At the r2SCAN level, tetragonal WSi2(110) ∥ 3C-SiC(111) (Si-terminated) coincidence interface with Al on an Si site (solute at its lowest-energy site, one per 0.71 nm², with SiC strained -1.7% and -2.5% to fit a 4:9 surface-cell match at 0.2° rotation) (remark: an idealized interface, with no sites tried inside the SiC) shows a solute-to-nearest-Si distance for the Al solute of 2.60 Å, a solute-to-nearest-W distance for the Al solute of 2.62 Å, a solute-to-nearest-C distance for the Al solute of 3.18 Å, an atoms-in-molecules (AIM) charge of the Al solute atom of 1.91 e and an atomic volume of the Al solute (Voronoi) of 14.8 Å^3.